{"formula": "CaCu2Ge2", "sg": "#139", "case": "r²SCAN geometry", "xc": "LAK", "product of bulk resistivity and electron mean free path for current along a, with constant mean free path [×10⁻¹⁶ Ω m²]": 14.6, "ρλ along the c axis at constant λ [×10⁻¹⁶ Ω m²]": 9.89, "resistivity × mean free path (constant MFP, based on direction-averaged conductivity) [×10⁻¹⁶ Ω m²]": 12.6}
{"formula": "Zn in place of one Cu atom 1.2 Å below the Cu(110) surface", "xc": "r²SCAN+rVV10 on rescaled rev-vdW-DF2 geometries", "remark": "the same calculation in rev-vdW-DF2 missed its lab check on pure metals", "substitutional energy of Zn at the Cu site (μ_Zn and μ_Cu from the pure solids) [eV]": -0.34, "energy change on moving the impurity to this site from an equivalent site 3.7 Å below the surface [eV]": -0.10}
{"formula": "F dopant at the O site of amorphous In-Ga-O with cation ratio In:Ga = 1:5", "case": "site: O, original coordination: 3 Ga (1.85, 1.85, 1.89 Å), Fermi level: CBM, reference states: ½F2 and ½O2", "xc": "HISS", "remark": "a learned potential made the glass; not checked against measurements; one site in one model", "E^f (q = +1) [eV]": 0.61}
{"formula": "bare ruthenium(0001)", "case": "reaction RuO4 → RuO3* + O* at a full inhibitor layer of trimethoxy(propyl)silane (bound by Si(nPr)(OMe)3 → SiC6H15O3* + ½ H2; 1.9 per nm²), less one molecule per cell,, lateral cell area: 1.57 nm²", "xc": "rev-vdW-DF2//r²SCAN+rVV10", "remark": "not checked against measurements; its electronic state is in doubt", "energy change of reaction from isolated reactants to adsorbed products [eV]": -5.05}